{"compound": "orthorhombic LaYAgAu", "space_group": "Amm2, #38", "method": "r²SCAN", "permittivity at 633 nm (ε1)": -8.4, "permittivity at 633 nm (ε2)": 11}
{"compound": "tetragonal BaRhIrGa2", "space_group": "I-4m2, #119", "method": "r²SCAN", "states at the Fermi level [per eV per atom]": 0.24}
{"compound": "filled skutterudite NdRu4Sb12", "method": "r²SCAN", "volume [Å³/atom]": 23.9}
{"compound": "orthorhombic Nb4Mo3Re", "space_group": "Pmmm, #47", "method": "r²SCAN", "absorption of a small sphere in water (400 to 700 nm) [μm²/μm³]": 11, "absorption of a small sphere in water (700 to 1350 nm) [μm²/μm³]": 4.0}
{"compound": "LiTlCo2F8", "space_group": "Cmmm", "method": "r2SCAN+U", "hole mass (along a) [m_e]": 33, "hole mass (along c) [m_e]": 44}
{"compound": "rhombohedral Y6RhO12", "space_group": "R-3, #148", "method": "r²SCAN", "bulk modulus [GPa]": 153}
{"compound": "rhombohedral Ce2Ir3Be", "space_group": "R-3m, #166", "method": "r²SCAN", "mean interband ε2 from 800 to 2500 nm": 49}
{"compound": "monoclinic Cu2Ge3O8", "space_group": "C2/m, #12", "method": "r2SCAN+U", "formation energy [eV/atom]": -1.52}